N penetration into γ-TiAl through its Al-terminated (110) surface, indices of the four-atom cell, the most weakly bound atom of an adsorbed layer of 4.4 N atoms/nm² (3 per cell), with the others left on the surface, from its most stable site up to 2.15 Å deep to that 2.15 to 5 Å deep; r²SCAN+rVV10 on rescaled rev-vdW-DF2 geometries (remark: not checked against measurements; the slab may have a lower magnetic state; the shallow and deep sites lie at nearly one depth); overall activation energy (no ZPE): 2.22 eV
2×1-reconstructed Si(100) with each dimer atom terminated by one H, reaction Si-H* + NiCp2 → Si-Ni(C5H5)* + CpH (ligand exchange on a hydrogen-ended surface), periodic surface cell, 1.18 nm²; r²SCAN+rVV10 (remark: not checked against measurements; a spin crossing wasn't calculated; includes a rearrangement after desorption; its electronic state is in doubt); effective energy barrier including the desorption step (largest climb from any state to any later state): 0.78 eV
β-phase PbF$_2$(111), ligand transfer F* + SiHCl(CH3)2 → Cl* + SiHF(CH3)2, which hands Cl to a top Pb atom (originally bonded to 7 F), 1.35 nm^2 surface supercell; r²SCAN+rVV10 (remark: this method missed its lab check on barriers; a more strongly bound state lies off this path); overall activation barrier including product desorption (maximum energy increase from any state to a subsequent one): 0.43 eV
outward hopping of N atoms at the TiSi(210) surface with Si/Ti termination, axes b < c < a, 1.0 N atoms/nm², from its most stable site up to 2.15 Å deep to that on the surface; BEEF-vdW on rescaled rev-vdW-DF2 geometries (remark: not checked against measurements; a lower route may have been missed); overall activation energy (no ZPE): 0.69 eV
hydroxylated bixbyite In$_2$O$_3$(111) with 3.4 bridging OH/nm², reaction O-H* + SnMe(NMe2)3 → O-SnMe(NMe2)2* + HNMe2 (first ligand exchange), periodic surface cell, 1.78 nm²; r²SCAN+rVV10 (remark: this method missed its lab check on barriers; a barrierless path may exist; the path ends above the lowest product, and the step's own rise may be far lower; the saddle may be that of another motion); effective energy barrier including the desorption step (largest climb from any state to any later state): 0.96 eV
α-cristobalite SiO2(101) with 4.9 single silanols per nm², reaction O-Ga(NMe2)2* + H → O-Ga(NMe2)(NMeCH2)* + H2 (hydrogen abstraction by a radical; following O-H* + Ga(NMe2)3 → O-Ga(NMe2)2* + HNMe2; the grafted Ga is bonded to one O and one OH of the surface), 1.63 nm² cell; ωB97M-V//r²SCAN+rVV10 (remark: not checked against measurements; includes a rearrangement after desorption); effective energy barrier including the desorption step (largest climb from any state to any later state): 0.25 eV
fluorinated wurtzite ZnO(10-10), with 11.9 F per nm², ligand transfer F* + SiCl2(CH3)2 → Cl* + SiFCl(CH3)2, which hands Cl to a top Zn atom (originally bonded to 4 F and 1 O), 1.34 nm² cell; rev-vdW-DF2//r²SCAN+rVV10 (remark: r2SCAN+rVV10 missed its lab check on barriers; a higher saddle may lie on the way; a more strongly bound state lies off this path; the surface is metastable, as it has a lower form); overall activation barrier including product desorption (maximum energy increase from any state to a subsequent one): 0.55 eV
inward diffusion of O at the Ni/Si-terminated NiSi(010) surface, axes b < a < c, the most weakly bound atom of an adsorbed layer of 10.4 O atoms/nm² (6 per cell), with the others left on the surface, from its most stable site up to 2.15 Å deep to that 2.15 to 4.3 Å deep; RPBE on rescaled rev-vdW-DF2 geometries (remark: not checked against measurements; a whole plane shifted sideways, so it may depend on the slab's size; metastable, as a structure with another adatom moved lies lower); overall activation energy (no ZPE): 1.95 eV